First-principles data

* ScAuIn2 intermetallic in P4/mmm, #123: r2SCAN meta-GGA In NQCC (absolute value) 205 MHz, highest In NQR frequency 33.5 MHz
* Sr2BiTaO6 (strontium bismuth tantalum oxide) in P4mm, #99: r2SCAN meta-GGA energy above hull (E_hull) 129 meV/atom, energy of cohesion 5.76 eV per atom, mass per unit volume 6.81 g/cm^3, heat of formation with spin-orbit effects included -2.621 eV per atom
* C10H13ClN2O4S in C2/m: r2SCAN+rVV10 m_h* (∥ b) 2.4 m₀, m_h at 11° to [100] 18 m₀, m* of holes at 11° from the normal to (001) 35 m₀
* AgCrHfS4 (silver chromium hafnium sulfide) in P2, #3: r2SCAN shifted to the HSE06 gap zero-frequency electronic refractive index 2.85, clamped-ion dielectric permittivity ε(∞) 8.13, real refractive index (589 nm) 3.35, long-wavelength Δn 0.220, Δn(589 nm) 0.464, E_onset (direct absorption, α = 1/μm) 2.19 eV